Calculations on a neutral Ga-on-Hf antisite in Hf3Zr7Ga3Sb3 (P-62m) (32-atom cell) with SG4 yield a DOS near E_F (about ±0.4 eV) of 0.666 states/eV per atom.
Calculations on Cu7Sn (Fm-3m) with BLYP (remark: doubtful) yield a DOS near E_F (about ±0.4 eV) of 0.296 states/eV per atom.
With r2SCAN+SOC, we obtain for arsenic on the silicon site (As_Si) (9-fold site) in Y3Pt2Si3 (Cmcm) (1-in-18 replacement) a DOS near E_F (about ±0.4 eV) of 0.348 states/eV per atom.
With GGA-PBEsol, we obtain for Mn6Si3Ge (R3m) a DOS near E_F (about ±0.4 eV) of 0.962 states/eV per atom, a spin polarisation of the electronic states near the Fermi level of 37.80 %, a maximum local spin moment of 0.994 Bohr magnetons and a formation energy referenced to the R-3m phases of Mn3Ge2 and Mn3Si2 of -0.317 meV/atom.